We ran PBEsol on r2SCAN geometries on Mo_Nb substitutional defect in amorphous NbN (averaged over the different sites) (remark: not checked against measurements; a learned potential made the glass) and found that its substitution energy relative to bulk Mo and bulk Nb is 1.33 eV.
We ran BEEF-vdW on rescaled rev-vdW-DF2 geometries on one B atom in Nb(110) (substitutional site, top surface layer) (structural relaxation displaces boron from the site) (remark: the same calculation in rev-vdW-DF2 missed its lab check on pure metals) and found that its energy change on replacing one niobium atom with boron drawn from gaseous BH3 less 3/2 H2, the removed atom going to solid niobium is -0.36 eV and its solute segregation energy (zero at the corresponding site 4.6 Å deep, negative where this site is more stable) is -0.80 eV.
We ran HSE06 + Boltzmann transport with a constant mean free path on L21 YPd2In (r²SCAN geometry) (remark: not checked against measurements; the lattice has imaginary phonons at 295 K in one or more functionals) and found that its transverse orbital magnetoresistance Δρ/ρ at Bλ = 100 T nm (averaged over three axes) is 1.2 %, its transverse orbital magnetoresistance Δρ/ρ at Bλ = 1000 T nm (averaged over three axes) is 33 %, its orbital contribution to the longitudinal magnetoresistance at Bλ = 100 T nm, averaged over x, y and z is 0.49 % and its orbital contribution to the longitudinal magnetoresistance at Bλ = 1000 T nm, averaged over x, y and z is 12 %.
When the gas-phase reaction Mo(NtBu)2(Me-amd)2 + NH3 → Mo(NtBu)2(NH2)(Me-amd) + HMe-amd (Me-amd: N,N'-dimethylacetamidinato) is calculated with PBE0-D3(BJ) (remark: not checked against measurements), the enthalpy change of the reaction at 298 K is 37.0 kJ/mol and the reaction entropy ΔS_r (298 K, 1 bar) is 40 J/(mol K).
We ran optB88-vdW//rev-vdW-DF2 on dissociation of adsorbed Mo(N(CH3)2) into Mo* and N(CH3)2* on Mo(111) (remark: the same calculation in rev-vdW-DF2 missed its lab check) and found that its activation energy from the adsorbed reactant is 1.07 eV.
We ran ωB97X-D3(BJ) on gaseous RuClBr2⁺ (triplet, cation of: dibromochlororuthenium) (remark: a ground state's spin is unsure) and found that its Ru-Cl internuclear distance is 2.093 angstrom, its centre-to-ligand Ru–Br distance is 2.221 angstrom, its bond angle ∠(Br–Ru–Br) is 117 degrees and its Br-Ru-Cl bond angle is 121 degrees.
We ran B2GP-PLYP-D3(BJ)//ωB97X-D3(BJ) on F⁻ production by DEA to gas-phase PbF3 with PbF2 as the neutral fragment (remark: not checked against measurements) and found that its thermodynamic threshold (T = 0 K) is -2.07 eV.
We ran LAK on r2SCAN geometries on an O atom (bonded to 2 In and 1 Ga; 2.82 Å from the defect) at an O vacancy holding one H (charge +1; as H on metal; the missing O was bonded to 2 In, 1 Ga and 1 Zn; nearest metals Ga at 1.7 Å, In at 2.4 Å, Zn at 2.6 Å, In at 2.8 Å and Zn at 3.2 Å) in amorphous InGaZnO4 (remark: such values missed their lab check; a learned potential made the glass) and found that its ¹⁷O quadrupolar coupling constant C_Q is 5.49 MHz.
We ran GGA-PBEsol on random substitution of silicon by germanium in MoSi2 (I4/mmm) (c = 12.2/100 per lattice site, or 18% relative to Si sites only) and found that its r.m.s. atomic displacement √⟨u²⟩ relative to the lattice sites is 0.03 angstrom and its largest principal strain against the perfect crystal at equal volume (in any cell, uncertain by up to 2 points) is 0.2 %.
When a C atom (in C10H10Co2O4; bonded to O and Co, and to 3 Rh of the surface) of reacted dicobalt hexacarbonyl tert-butylacetylene (split into C10H10Co2O4 (on Rh) and 2 × CO (on Rh)) on bare Rh(111) (coverage 1.01 per nm²) is calculated with PBEsol ΔSCF on r2SCAN+rVV10 geometries (remark: not checked against measurements; other products may be lower), the core-level C 1s binding-energy shift (relative to C bonded to O and Co in gaseous CCTBA, after adding the adsorbate-free surface's work function) is -2.44 eV.
When V_OH defect (one H inside an O vacancy) in a-In-Ga-Zn-O with In:Ga:Zn = 1:2:1 (charge -1, H coordinated by 2 Zn (1.60 Å, 1.73 Å), nearest-neighbour O of H at 2.74 Å) is calculated with r²SCAN (remark: a learned potential made the glass; this method's wavenumbers just missed their lab check), the highest hydrogen mode frequency, harmonic is 1630 cm⁻¹ and the Q_B(H) is -0.42 e.
We ran r²SCAN on an O atom (bonded to 3 In; 4.00 Å from the defect) at an O vacancy (charge 0; the missing O was bonded to 2 In and 1 Ga; nearest metals Ga at 1.8 Å, In at 2.1 Å, In at 2.6 Å, In at 3.1 Å and In at 3.2 Å) in amorphous InGaZnO_x (In/Ga/Zn molar ratio 10/1/1) (remark: not checked against measurements; a learned potential made the glass; it may ionize in a larger cell; with the core hole its sign may differ) and found that its O 1s XPS binding energy shift (initial-state approximation) referenced to the mean of all O sites in the defect-free film is -0.27 eV and its ΔE_B(O 1s, initial state) with respect to the same site in the defect-free cell is 0.13 eV.
We ran r²SCAN on the Sb_N defect in beta-Si3N4 (P6_3/m) (N site, CN = 3 (Si), d_avg = 1.74 Å, M = 0 μB (q = +2), 1 μB (q = +1), metastable at q = +2) (remark: it has rearranged away from the named sites; one charge is never the lowest (negative U); such values missed their lab check) and found that its ΔE_rel at q = +2, initial geometry q = +1 is 1.20 eV, its S_HR in charge state +2, from the geometry of charge state +1 is 29, its effective vibrational energy ħΩ of the charge +2 state along the +2/+1 configuration coordinate is 36 meV, its ΔE_rel at q = +1, initial geometry q = +2 is 1.19 eV, its S_HR in charge state +1, from the geometry of charge state +2 is 29 and its effective vibrational energy ħΩ of the charge +1 state along the +2/+1 configuration coordinate is 36 meV.
When an ordered monolayer of the amine C10H6F17N (R-NH2 → RNH2*, R = 1H,1H,2H,2H-perfluorodecyl) on pristine anatase TiO2(101) (surface density 3.45 molecules per nm², 2 in each cell) is calculated with optB88-vdW on rev-vdW-DF2 geometries (remark: this kind of calculation missed its lab check; such changes were mostly too negative), the ΔΦ (vacuum level shift, no band bending) is -0.98 eV.
We ran r2SCAN-D4//ωB97X-D3(BJ) on the PBr2⁺ + H + 2e⁻ channel in electron ionization of gaseous PHBr2 (remark: not checked against measurements) and found that its thermodynamic threshold (T = 0 K) is 11.35 eV.
We ran transition-state theory on HSE06-D3(BJ)//r2SCAN+rVV10 on the etch step (*O)2SiF2 + HF(g) → (*O)SiF3 + *OH (HF breaking the Si-O back bond, with a neighbouring group of the surface as the proton's relay; once the site has reacted with 1 HF) on OH-covered SiO2 (101) surface (α-cristobalite model) with 4.9 (Si-O)3Si-OH groups per nm² (periodic surface cell, 1.63 nm² in area) (remark: r2SCAN+rVV10 missed its lab check on barriers) and found that its log10 of the rate in s⁻¹ at which a free site reacts over the barrier with the gas at 1 Torr, 25 °C is -19.0, its log10 of the rate in s⁻¹ at which a free site reacts over the barrier with the gas at 1 Torr, 250 °C is -10.5, its log10 of the rate in s⁻¹ at which a free site reacts over the barrier with the gas at 1 Torr, 600 °C is -5.9, its common logarithm of the elementary-step rate constant in s⁻¹ at 25 °C, referenced to the adsorbed state is -16.9, its common logarithm of the elementary-step rate constant in s⁻¹ at 250 °C, referenced to the adsorbed state is -4.8 and its common logarithm of the elementary-step rate constant in s⁻¹ at 600 °C, referenced to the adsorbed state is 1.6.